DFT results

- GeNa2Se4Zr (space group P2/m): r²SCAN+rVV10 formation energy from the elements -1.19 eV per atom
- CeHf$_3$N$_5$ (space group Cmcm): PBE magnetic moment per atom 0.04 μB per atom